First-principles data

When the (001) facet of potassium sodium selenide KNaSe$_{3}$ (space group Cmc2$_{1}$, no. 36) is calculated with r2SCAN meta-GGA (remark: may be polar), the surface energy per unit area is 0.25 J/m².